Computed values

Formula; Space group; System; Functional; Remark; Result
an extra Hf atom in amorphous Ir45Ta55; -; relaxed from the largest voids, mean over sites; r2SCAN; a learned potential made the glass; "Bader charge of Hf (at rest) 1.36 e; Bader volume of Hf (at rest) 13.1 Å³; magnetic moment of Hf (at rest) 0 μB; distance from Hf to its nearest atom (at rest) 2.56 Å"
tetragonal WSi2; I4/mmm; unsupported Ø 2 nm nanowire with [110] axial orientation, made, 106 atoms per repeat, as W36Si70; r2SCAN; -; "mean change in bond length on relaxing from the ideal cut -0.5 %; largest distance between nuclei across the wire 19.6 Å"
monoclinic HfO2; P2_1/c; In_Hf–H_i complex, net spin 0 μB at charge 0 and 1 μB at charge -1; DD-r²SCAN; "one charge is never the lowest (negative U); from an extrapolated curve; such values missed their lab check"; "relaxation energy (charge -1, from the geometry of charge 0) 1.03 eV; Huang Rhys factor (charge -1, from the geometry of charge 0) 28"
amorphous In-Ga-O with In:Ga = 1:2; -; "O atom (bonded to 2 In and 1 Ga; to 2 In and 2 Ga without the defect; 3.32 Å from the defect) at an O vacancy (charge +2; the missing O was bonded to 1 In and 2 Ga; nearest metals Ga at 2.1 Å, Ga at 2.2 Å, In at 2.9 Å, In at 3.3 Å and Ga at 3.4 Å)"; LAK on r²SCAN geometries; "such values missed their lab check; a learned potential made the glass"; quadrupole coupling C_Q of ¹⁷O 2.99 MHz
GaAs; -; Ga_As–V_As complex, charge 0, spin 1/2, about C1 symmetry, nucleus: Ga with 3 As at 2.43 to 2.51 Å and 1 Ga at 2.48 Å, 2.48 Å from the atom with the most spin; r²SCAN on HSE06 geometries; "the isotropic part lacks core polarization; in a test radical the isotropic part was over 25% off the all-electron value"; "isotropic ⁶⁹Ga hyperfine coupling a 447 MHz; axial ⁶⁹Ga hyperfine coupling b (A∥ = a + 2b) 38.6 MHz"
substrate-free ZrO2 film 6 cation layers thick, cut parallel to the (-111) plane of the monoclinic P21/c crystal; -; bare, doped with 2 Lu for Zr and 1 O vacancy per 44 Å² cell, dopants in the second cation layer; LDA on r²SCAN+rVV10 geometries; "the same calculation in r2SCAN+rVV10 missed its lab check; includes a move of the O vacancy to the surface"; segregation energy from the film's middle (negative if favorable) -0.626 eV per Lu
reaction Ni(dmap)2* → Ni(CH3N(CH3)CHCH(CH3)O)(dmap)* + H* on Ni/Si-terminated NiSi(111) precovered with 2.6 N(CH3)2 per nm²; -; 1.54 nm² cell, dmap: 1-dimethylamino-2-propoxide; harmonic transition-state theory on rev-vdW-DF2; "this method missed its lab check on clean surfaces' barriers; the layer rearranges into a higher form than its reference, and a lower one may exist; any barrier to entering the layer is left out; may be too fast, as any rise to the separated fragments isn't counted"; log10 of the reaction probability per collision from the gas (300 °C, if the layer doesn't block it) -0.3
amorphous In-Zn-O with In:Zn = 1:5; -; "Zn atom (bonded to 4 O; 3.63 Å from the defect) at interstitial H (charge -1; as H on metal; nearest metals Zn at 1.6 Å, Zn at 1.7 Å, Zn at 2.9 Å, Zn at 3.2 Å and Zn at 3.2 Å)"; r2SCAN; "not checked against measurements; a learned potential made the glass; usually not the lowest form at this charge; includes a lasting rearrangement of the glass; without the cell's charged background, about 0.2 eV higher per unit of positive charge; with the core hole its sign may differ"; "initial-state Zn 1s binding-energy shift (relative to its element's mean in the defect-free film) -0.06 eV; initial-state Zn 1s binding-energy shift (relative to the same atom without the defect) 0.09 eV"
the reaction CCO* → CO* + C* on Rh(100); -; -; r²SCAN+rVV10//rev-vdW-DF2; not checked against measurements; reaction energy (each species adsorbed separately) -1.26 eV
HCHO* dissociation to HCO* + H* at the (100) surface of iridium; -; -; r²SCAN+rVV10//rev-vdW-DF2; the same calculation in rev-vdW-DF2 missed its lab check; "activation barrier from the adsorbed reactant 0.00 eV; energy of the transition state relative to the gas-phase reactant -1.83 eV"
MoSi2 growth on Si-terminated h-MoSi2(10-11) by thermal ALD with sequential Mo(C6H6)2 and Si3H8 pulses; -; doses: 10 Pa for 2 s then 100 Pa for 10 s, with 5 s purges; a mean-field microkinetic model on optB88-vdW//rev-vdW-DF2 (worse than guessing on published processes); "this model missed its lab check; the model has no sink for the precursor's carbon, so any that stays limits growth; no growth of MoSi2, with solid SiC favoured; that may be false, as this functional puts deposition too far uphill"; "net Mo growth per cycle (400 °C) 0.00 atoms/nm²; net Si growth per cycle (400 °C) 0.0062 atoms/nm²"
Ru(10-10) bearing 1.1 terrace F per nm²; -; etch step *RuF3 + *F → RuF4(g) (the Ru is an adatom, and takes F from the terrace), 0.92 nm² cell; r²SCAN+rVV10; "not checked against measurements; r2SCAN+rVV10's magnetism here may be an artefact; the open-shell product is less sure"; "desorption energy of the gaseous product 5.42 eV; desorption energy of the gaseous product (from its lowest adsorbed form found) 5.59 eV"
Ga at an Nb site in a-NbN; -; mean over sites; PBEsol on r²SCAN geometries; "not checked against measurements; a learned potential made the glass; some hops differ from the host atom's; only 2 sites gave a value; sites were chosen for an easy hop of the host's atom"; binding energy to a neighbouring Nb vacancy (positive if they attract) 0.03 eV
MgO; -; point defect Au_Mg, charge +2, spin 1/2, about D4h symmetry, nucleus: Mg with 6 O at 2.04 to 2.11 Å, 4.29 Å from the atom with the most spin, mean of 2 alike; HSE06; the isotropic part lacks core polarization; "isotropic ²⁵Mg hyperfine coupling a -2.67 MHz; axial ²⁵Mg hyperfine coupling b (A∥ = a + 2b) -0.68 MHz"
C dangling bond back-bonded to three Si atoms near the interface of SiO2 on the polar (0001) and (000-1) faces of 4H-SiC; -; 0.8 Å into the 4H-SiC from interface 2, the C face, (000-1), of 4H-SiC against SiO2, total charge 0, reaction: C• + H2S → C-SH + H; LC-ωPBE; "one path at one site in one model; the bonds that change differ from those named; not checked against measurements"; "energy of the initial state relative to the neutral dangling bond alone and H2S in the gas 0.48 eV; energy of the transition state relative to the neutral dangling bond alone and H2S in the gas 2.75 eV"
otherwise Cl-covered Ge(001)-2×1; -; reaction Ge2H6(g) → Ge2H5* + H* (dissociative adsorption) at the two atoms of one dimer (bare Ge and bare Ge), 2.56 nm² cell; transition-state theory on r²SCAN+rVV10; this method missed its lab check on barriers; "log10 of the rate of crossing the barrier in s⁻¹ (from the gas at 1 Torr, per free site, 300 °C) 3.6; log10 of the rate of crossing the barrier in s⁻¹ (from the gas at 1 Torr, per free site, 400 °C) 3.3; log10 of the rate of crossing the barrier in s⁻¹ (from the gas at 1 Torr, per free site, 500 °C) 3.1; log10 of the rate constant of crossing the barrier in s⁻¹ (from the adsorbed state, 300 °C) 7.6; log10 of the rate constant of crossing the barrier in s⁻¹ (from the adsorbed state, 400 °C) 8.3; log10 of the rate constant of crossing the barrier in s⁻¹ (from the adsorbed state, 500 °C) 8.9"
initially bare bixbyite In2O3(111) surface at an adsorbed HCl coverage of 6.8 nm⁻²; -; 1.78 nm² cell; r²SCAN+rVV10; a rebuilt layer, which a real surface needn't reach; "mean Bader charge (added Cl bonded to 1 In) -0.60 e; mean Cl-In bond length (added Cl bonded to 1 In) 2.365 Å"
cubic Cu2O; Pn-3m; Cl_O–V_O complex, in its lowest form at each charge; DD-r²SCAN; not checked against measurements; "relaxation volume (charge +1, Fermi level at the valence band top) 0.3 Å³; relaxation volume (charge +1, Fermi level at the conduction band bottom) 3.6 Å³; slope of the formation energy with tensile biaxial strain in the (001) plane (charge +1, Fermi level at the valence band top, minimum over orientations) -1 meV/%; slope of the formation energy with tensile biaxial strain in the (001) plane (charge +1, Fermi level at the valence band top, maximum over orientations) 1 meV/%; slope of the formation energy with tensile strain under uniaxial stress along [110] (charge +1, Fermi level at the valence band top, minimum over orientations) -5 meV/%; slope of the formation energy with tensile strain under uniaxial stress along [110] (charge +1, Fermi level at the valence band top, maximum over orientations) 4 meV/%"
clean (10-10)-oriented AlN surface; -; neutral P atom on N's site, 1.23 nm² cell; r²SCAN+rVV10; -; "Bader charge of the P atom (in the top atomic layer) -2.20 e; Bader charge of the P atom (in the second atomic layer) -2.29 e; Bader charge of the P atom (in the third atomic layer) -2.37 e; Bader charge of the P atom (in the fourth atomic layer) -2.36 e; Bader charge of the P atom (in the sixth atomic layer) -2.37 e"
α-cristobalite SiO2(101) surface with 4.9 single silanol groups per nm²; -; gain peak (mostly the O-H stretch of hydrogen-bonded OH bonded to Si) in the infrared difference spectrum (after less before, reacting groups only, field normal to the surface, 20 cm-1 line width) of the step B-O-H* + HfCl4 → B-O-HfCl3* + HCl (earlier: BCl3 binds at O-H and loses Cl as HCl, then H2O replaces the grafted group's Cl with OH, releasing HCl (twice)), 1.6 nm² cell; r²SCAN+rVV10; "not checked against measurements; the product may have lower forms"; infrared intensity gained (per cell, as that of one line of the same height) 210 km/mol
surface reaction CH3OH* → CH3O* + H* on the (110) face of molybdenum with 1.1 preadsorbed C6H5CH3 per nm²; -; 1.75 nm² cell; RPBE//rev-vdW-DF2; -; "activation barrier from the adsorbed reactant 0.40 eV; reverse activation barrier from the separately adsorbed products 1.70 eV"
titanium-doped Hf0.75Zr0.25O2 in the polar Pca2_1 phase, Ti on 6.25% of cation sites; -; stress-free, one quasi-random Hf23Zr7Ti2O64 cell; r²SCAN+rVV10; not checked against measurements; "Hill bulk modulus 209 GPa; Hill shear modulus 115 GPa"
W; Im-3m; ordered alloy formed by replacing 1 out of every 16 W atoms with Bi, neutral W15Bi cell of symmetry Pm-3m, in tension along [100], other stresses relaxed; r2SCAN; -; "transverse strain (perpendicular to the load and to [010], at 1% tensile strain) -0.3 %; transverse strain (perpendicular to the load and to [010], at 2.5% tensile strain) -0.8 %; transverse strain (perpendicular to the load and to [010], at 5% tensile strain) -1.6 %; transverse strain (perpendicular to the load and to [010], at 7.5% tensile strain) -2.3 %; transverse strain (perpendicular to the load and to [010], at 10% tensile strain) -3.1 %; transverse strain (perpendicular to the load and to [010], at 12.5% tensile strain) -4.0 %"
Zn cluster with 2 atoms on Ag(111); -; lowest flat-lying form; r²SCAN+rVV10; -; "shortest Zn-Zn distance within the cluster 2.63 Å; shortest distance to a surface Ag atom 2.62 Å; net Bader charge on the cluster 0.30 e; net Hirshfeld spin moment on the cluster 0.0 μB; adhesion energy against the free cluster frozen in this shape (positive if bound) 2.27 eV"
Si(100)(2×1) with two F atoms per dimer (one on each Si); -; "etch step Cl2(g) → Cl (on a further Si and a further Si) + Cl (on the site's own Si), with the surface's Si-Si parted (the first reaction of Cl2 near the Si-Si back bond of (*Si)2SiF2; once the site has reacted with 1 F2), 1.18 nm² cell"; transition-state theory on rev-vdW-DF2//r²SCAN+rVV10; "r2SCAN+rVV10 missed its lab check on barriers; a lower path may exist; another bond may react more easily"; "log10 of the rate of crossing the barrier in s⁻¹ (from the gas at 1 Torr, per free site, 25 °C) 0.1; log10 of the rate of crossing the barrier in s⁻¹ (from the gas at 1 Torr, per free site, 250 °C) 0.9; log10 of the rate of crossing the barrier in s⁻¹ (from the gas at 1 Torr, per free site, 600 °C) 1.5; log10 of the rate constant of crossing the barrier in s⁻¹ (from the adsorbed state, 25 °C) 7.2; log10 of the rate constant of crossing the barrier in s⁻¹ (from the adsorbed state, 250 °C) 9.0"
gas-phase dissociative electron attachment e⁻ + Ti(OMe)4(OMe2) → Ti(OMe)4⁻ + Me2O; -; -; ωB97M-V//ωB97X-D3(BJ); not checked against measurements; thermochemical threshold energy at 0 K -0.12 eV
4H-SiC; P63mc; Be on C's site, 4H polytype, charge -1, spin 1/2, on the quasi-cubic site of C, about Cs symmetry; PBEsol on HSE06 geometries; -; "net spin on all the Be atoms 0.29 electrons; net spin on all the C atoms 0.34 electrons; net spin on all the Si atoms 0.37 electrons"
F occupying the oxygen site in a-InGaZnO4 cooled from the melt at 3 K/ps; -; charge +1, as a fluoride ion, with F bonded to Ga at 1.92 Å, Zn at 2.08 Å, In at 2.27 Å; r2SCAN; a learned potential made the glass; "highest harmonic wavenumber of the defect's atoms, with the host held 395 cm-1; Bader charge of that F -0.79 e"
ceria (CeO2); -; point defect Sr_Ce; DD-RSH-CAM; -; "highest stable charge 2 e; lowest stable charge -2 e"
amorphous In-Ga-Zn oxide (In:Ga:Zn = 1:4:1); -; O atom (neighbours Ga at 1.83 Å (which has 4 O), Ga at 1.88 Å (5 O), In at 2.14 Å (5 O)), defect-free, quenched sample 2, 1 eV broadening, energy scale calibrated to ZnO's measured peak; r²SCAN with half a core hole; "not checked against measurements; a learned potential made the glass"; "peak cross-section of the O K-edge absorption (1st of 5 peaks) 1.11 Mb; peak cross-section of the O K-edge absorption (2nd of 5 peaks) 0.78 Mb; peak cross-section of the O K-edge absorption (3rd of 5 peaks) 0.99 Mb; peak cross-section of the O K-edge absorption (4th of 5 peaks) 0.64 Mb; peak cross-section of the O K-edge absorption (5th of 5 peaks) 0.51 Mb"
cubic Sc2O3; Ia-3; K on Sc's site, on the 8a site with 6 O neighbours at a mean 2.12 Å; HSE06; "a charge may not be stable; the host's gap may be too narrow"; "transition level above valence band (-1/-2) 1.10 eV; transition level below conduction band (-1/-2) 4.61 eV"
AlN; -; S_N–V_Al complex, in its lowest form at each charge; HSE06; not checked against measurements; "lowest principal value of the elastic dipole (positive if it expands the crystal) (charge -2, Fermi level at the valence band top) 1.1 eV; middle principal value of the elastic dipole (positive if it expands the crystal) (charge -2, Fermi level at the valence band top) 23.6 eV; highest principal value of the elastic dipole (positive if it expands the crystal) (charge -2, Fermi level at the valence band top) 25.5 eV"